Simulation summary

According to r2SCAN on r2SCAN+rVV10 geometries, a surface Ga atom (bonded to 3 N, and to O of the adsorbate; 0.1 Å above the adsorbate-free surface's top heavy atom) beside reacted iPrOH (split into C3H7O (on Ga) and H (on N)) on bare GaN(10-10) surface (adsorbed at an areal density of 1.01/nm²) (remark: other products may be lower) has an initial-state Bader charge of Ga (no core hole) of 1.72 e and a final-state partial charge on Ga from Bader analysis, including the charge of the core hole of 2.05 e.

According to r²SCAN, a pair made of Ga on the As site and Ga on the As site (Ga<sub>As</sub>–Ga<sub>As</sub>) in ZB GaAs (charge -2, atom: Ga with 4 Ga at 2.37 to 2.50 Å, part of the defect) has a ground-state partial charge on gallium from Bader analysis of -0.03 e and a Bader charge difference Δq of Ga (defective minus pristine crystal) of -0.70 e.